CuPSe (No. 62), electron carriers by r²SCAN + SOC (remark: The undoped crystal's own electrons and holes change the coefficient by 10 μV/K or more up to 10²¹ per cm³ at 300 K, up to 10²¹ at 600 K and up to 10²¹ at 900 K, and the second set's often at heavier doping and lower temperature too. Those values hang on the overlap, and on giving electrons and holes the same relaxation time. r2SCAN can close a real gap) => S (300 K, doping 1e+18 cm⁻³) -20 μV K⁻¹, S (300 K, doping 1e+19 cm⁻³) -20 μV K⁻¹, S (300 K, doping 1e+20 cm⁻³) -22 μV K⁻¹, S (300 K, doping 1e+21 cm⁻³) -23 μV K⁻¹
CsTaB₂O₆ (No. 31), free holes by HSE06 + SOC => S (300 K, doping 1e+18 cm⁻³) 726 μV K⁻¹, S (300 K, doping 1e+19 cm⁻³) 528 μV K⁻¹, S (300 K, doping 1e+20 cm⁻³) 331 μV K⁻¹, S (300 K, doping 1e+21 cm⁻³) 141 μV K⁻¹
TlBiS₂ (thallium bismuth sulfide) (No. 166), electron carriers by r²SCAN + SOC (remark: The undoped crystal's own electrons and holes change the coefficient by 10 μV/K or more up to 10¹⁹ per cm³ at 600 K and up to 10¹⁹ at 900 K, and the second set's often at heavier doping and lower temperature too. Those values hang on the gap, and on giving electrons and holes the same relaxation time. r2SCAN usually makes a gap too narrow. HSE06 gives these bands a gap of 0.27 eV) => S (300 K, doping 1e+18 cm⁻³) -210 μV K⁻¹, S (300 K, doping 1e+19 cm⁻³) -105 μV K⁻¹, S (300 K, doping 1e+20 cm⁻³) -67 μV K⁻¹
Rb₂Zn₃S₄ (No. 72), free holes by HSE06 + SOC => S (300 K, doping 1e+18 cm⁻³) 693 μV K⁻¹, S (300 K, doping 1e+19 cm⁻³) 496 μV K⁻¹, S (300 K, doping 1e+20 cm⁻³) 303 μV K⁻¹, S (300 K, doping 1e+21 cm⁻³) 131 μV K⁻¹
Cu2CdO4 (I41/a), holes by HSE06 + SOC => S (300 K, doping 1e+18 cm⁻³) 682 μV K⁻¹, S (300 K, doping 1e+19 cm⁻³) 484 μV K⁻¹, S (300 K, doping 1e+20 cm⁻³) 288 μV K⁻¹, S (300 K, doping 1e+21 cm⁻³) 115 μV K⁻¹
Ca₂Sb₂O₇ (calcium pyroantimonate) (No. 227), free holes by r²SCAN + SOC (remark: The undoped crystal's own electrons and holes change the coefficient by 10 μV/K or more up to 10¹⁹ per cm³ at 600 K and up to 10²⁰ at 900 K, and the second set's often at heavier doping and lower temperature too. Those values, of which some even have their sign reversed, hang on the gap, and on giving electrons and holes the same relaxation time. r2SCAN usually makes a gap too narrow. HSE06 gives these bands a gap of 1.44 eV) => S (300 K, doping 1e+18 cm⁻³) 742 μV K⁻¹, S (300 K, doping 1e+19 cm⁻³) 543 μV K⁻¹, S (300 K, doping 1e+20 cm⁻³) 347 μV K⁻¹, S (300 K, doping 1e+21 cm⁻³) 165 μV K⁻¹
BiTeSe (No. 12), free holes by HSE06 + SOC => S (300 K, doping 1e+18 cm⁻³) 407 μV K⁻¹, S (300 K, doping 1e+19 cm⁻³) 236 μV K⁻¹, S (300 K, doping 1e+20 cm⁻³) 112 μV K⁻¹, S (300 K, doping 1e+21 cm⁻³) 38 μV K⁻¹
rhombohedral holmium oxyfluoride, electron carriers by r²SCAN + SOC => S (300 K, doping 1e+18 cm⁻³) -663 μV K⁻¹, S (300 K, doping 1e+19 cm⁻³) -465 μV K⁻¹, S (300 K, doping 1e+20 cm⁻³) -267 μV K⁻¹, S (300 K, doping 1e+21 cm⁻³) -80 μV K⁻¹
TlSe-type InGaTe2 (I4/mcm), electrons by HSE06 + SOC => S (300 K, doping 1e+18 cm⁻³) 48 μV K⁻¹, S (300 K, doping 1e+19 cm⁻³) -81 μV K⁻¹, S (300 K, doping 1e+20 cm⁻³) -86 μV K⁻¹, S (300 K, doping 1e+21 cm⁻³) -22 μV K⁻¹
Ba2PdTiO6 (Fm-3m), electrons by r²SCAN + SOC (remark: The undoped crystal's own electrons and holes change the coefficient by 10 μV/K or more up to 10¹⁸ per cm³ at 600 K and up to 10¹⁹ at 900 K, and the second set's often at heavier doping and lower temperature too. Those values hang on the gap, and on giving electrons and holes the same relaxation time. r2SCAN usually makes a gap too narrow. HSE06 gives these bands a gap of 2.05 eV) => S (300 K, doping 1e+18 cm⁻³) -617 μV K⁻¹, S (300 K, doping 1e+19 cm⁻³) -419 μV K⁻¹, S (300 K, doping 1e+20 cm⁻³) -221 μV K⁻¹, S (300 K, doping 1e+21 cm⁻³) -48 μV K⁻¹
Ag₃PS₄ (silver thiophosphate) (No. 31), electron carriers by r²SCAN + SOC => S (300 K, doping 1e+18 cm⁻³) -316 μV K⁻¹, S (300 K, doping 1e+19 cm⁻³) -138 μV K⁻¹, S (300 K, doping 1e+20 cm⁻³) -38 μV K⁻¹
Mg₂GeO₄ (magnesium orthogermanate) (No. 227), electron carriers by r²SCAN + SOC => S (300 K, doping 1e+18 cm⁻³) -359 μV K⁻¹, S (300 K, doping 1e+19 cm⁻³) -174 μV K⁻¹, S (300 K, doping 1e+20 cm⁻³) -50 μV K⁻¹
ScTaO₄ (scandium tantalate) (No. 14), electron carriers by r²SCAN + SOC => S (300 K, doping 1e+18 cm⁻³) -515 μV K⁻¹, S (300 K, doping 1e+19 cm⁻³) -320 μV K⁻¹, S (300 K, doping 1e+20 cm⁻³) -150 μV K⁻¹, S (300 K, doping 1e+21 cm⁻³) -33 μV K⁻¹
Sr₂GeO₄ (strontium orthogermanate) (No. 70), electron carriers by r²SCAN + SOC => S (300 K, doping 1e+18 cm⁻³) -379 μV K⁻¹, S (300 K, doping 1e+19 cm⁻³) -191 μV K⁻¹, S (300 K, doping 1e+20 cm⁻³) -57 μV K⁻¹
Al₄Sb₃As (No. 215), electron carriers by HSE06 + SOC => S (300 K, doping 1e+18 cm⁻³) -282 μV K⁻¹, S (300 K, doping 1e+19 cm⁻³) -118 μV K⁻¹, S (300 K, doping 1e+20 cm⁻³) -67 μV K⁻¹
SrY₂S₄ (No. 62), free holes by HSE06 + SOC => S (300 K, doping 1e+18 cm⁻³) 509 μV K⁻¹, S (300 K, doping 1e+19 cm⁻³) 313 μV K⁻¹, S (300 K, doping 1e+20 cm⁻³) 133 μV K⁻¹, S (300 K, doping 1e+21 cm⁻³) 45 μV K⁻¹